Calculated properties

Formula & Space group & Functional & Remark & Enthalpy of formation [eV/atom] \\
\hline
Zn2PbO4 & Cmmm & r2SCAN-L & - & -1.31 \\
Nb6SbAl & Pm-3 & WC & doubtful: it includes the strain energy of another functional's geometry & -0.22 \\